formula  symmetry  case  theory  remark  result  experimental value
2H β-GaSe  -  free-standing 2D crystal, 1 layer  PBE+D3(BJ)  -  average nearest-neighbor distance 2.462 angstrom; separation of the outermost nuclei along the surface normal 4.816 angstrom; unit-cell parameter a 3.770 angstrom  -
Sn2Ge4SeSTe4  Pm, No. 6  -  PBE  -  calculated energy gap 0.53 eV  -
CuPt-ordered Ga2PAs  R3m, No. 160  V_P (q = 0) center, 28-atom cell, from the pure elements  PBE  doubtful: it includes the strain energy of another functional's geometry  E_f 3.15 eV  -
YSc3AlN5  Imm2, No. 44  -  PBEsol  doubtful: the cell and its end members may not have kept one structure  excess enthalpy over a mechanical mixture of Immm YSc4N5 and Immm YAl4N5 57.76 meV atom⁻¹  -
Al6SbP2As3  P31m  (10-10) surface, 6.0 Å film  PW91  -  ionisation energy 5.40 eV  -
NbMoN2  P3m1  -  LDA  -  density of electronic states g(E) within roughly 0.4 eV on either side of the Fermi level 0.334 states/eV per atom  -
CdZnO2  Cm  neutral Cd vacancy, under +3% of biaxial strain in the (10-10) plane (on the ordered crystal's own axes), 36-atom cell  LDA  -  net μ_spin per cell 1.93 μB; largest single-site spin moment (m_max) 0.334 μB  -
TiNbO4  Cmmm, No. 65  (010) surface plane, 13.6 Å film  PBE  -  density of electronic states g(E) within roughly 0.2 eV on either side of the Fermi level 0.590 states/eV per atom  -
Ca2Si2As3Br3  Cm, No. 8  -  LDA  doubtful: it includes the strain energy of another functional's geometry  ΔEf -0.78 eV atom⁻¹  -
CoNi4Al5  P4/m, No. 83  (110) surface plane, 18.3 Å film  PBE  -  density of electronic states g(E) within roughly 0.2 eV on either side of the Fermi level 0.546 states/eV per atom; electron spin polarization in an energy window around EF 2.50 %; largest single-site spin moment (m_max) 0.298 μB  -
keatite (SiO2)  -  -  PBE0@PBE  -  calculated energy gap 8.32 eV  SiO2 (phase not stated): band gap = 9.0 eV (300 K)
In4NAs3  R3m  (11-20) surface, 6.1 Å film  r2SCAN  doubtful: it includes the strain energy of another functional's geometry  surface energy σ 0.48 J/m^2  -
Bi2Sb2SeTe5  Cm  (010) surface, 4.3 Å film  PBEsol  -  calculated lowest direct bandgap 1.203 eV  -
La3TiO6  P-62m, No. 189  -  WC  -  magnetic moment 0.07 μB/atom  -
TiHfCN  R3m, No. 160  (11-20) surface plane, 7.8 Å film  PBE  -  WF 3.27 eV  -
Ca2N  R-3m, No. 166  C_N center, 14.3% C  PBEsol  -  density of electronic states g(E) within roughly 0.4 eV on either side of the Fermi level 0.362 states/eV per atom  -
Co2NiAl  I4/mmm  -  MEAM (force field)  -  volume 11.5 Å^3/atom  -
MoPt2-type VPt2  -  (010) surface plane, 7.6 Å film  PBEsol  -  density of electronic states g(E) within roughly 0.2 eV on either side of the Fermi level 1.123 states/eV per atom  -
CuO  P42/mmc, No. 131  -  PBEsol  doubtful: it includes the strain energy of another functional's geometry  ΔEf -0.64 eV atom⁻¹  CuO (C2/c): formation enthalpy = -155 kJ/mol (298 K, rounded value given as exercise data)
TiMoS2Te2  P3m1, No. 156  In_Ti center, 1 in 4  LDA  doubtful: it includes the strain energy of another functional's geometry  substitution energy E_sub 3.05 eV  -
Sn2GeSeTe2  P3m1, No. 156  Sn_Se (q = 0) center, 24-atom cell, from the pure elements  WC  doubtful: it includes the strain energy of another functional's geometry  E_f 1.49 eV  -
NiAl5  P2/m, No. 10  (001) surface plane, 12.9 Å film  r²SCAN+rVV10  doubtful: the cells may differ in a second way, such as a distortion that only some of them made, so their differences needn't come from the stated change  WF 4.14 eV  -
LaBiAl2O6  I-42m, No. 121  -  PBE  -  volume 11.1 Å^3/atom  -
CrMnTe2  P-3m1, No. 164  (10-10) surface plane, 3.5 Å film  PBEsol  -  WF 4.41 eV  -
InAl2P2As  P3m1, No. 156  -  PET-OMat-S (machine-learned potential)  -  single-crystal elastic constant C44 31.96 GPa  -
Nb2WV3C3  R3, No. 146  -  r2SCAN  -  excess enthalpy over a mechanical mixture of P3m1 NbVC and P3m1 WVC -10.77 meV atom⁻¹  -
rutile WO2  P42/mnm  (110) surface, 3.5 Å film  PBEsol  -  density of electronic states g(E) within roughly 0.2 eV on either side of the Fermi level 0.581 states/eV per atom  -
CsCuO2  Cmcm, No. 63  -  r²SCAN+D3(BJ)  doubtful  calculated widest gap in the density of states around EF 1.337 eV  -
Cs2AgAlCl6  Fm-3m, No. 225  V_Cs (q = 0) center, 40-atom cell  PBE+D3(BJ)  doubtful  net μ_spin per cell 0.997 μB  -
VWCN  R3m, No. 160  (11-20) surface plane, 9.1 Å film  r2SCAN  doubtful: it includes the strain energy of another functional's geometry  surface energy σ 2.33 J/m^2  -
Ge4TeSe3  R3m  -  optB88-vdW  -  volume 25.3 Å^3/atom  -
TiAu2  -  slab model of the (001) surface, about 13 Å thick, with Pd for the outermost Au  PBEsol  doubtful  electron spin polarization in an energy window around EF 12.58 %  -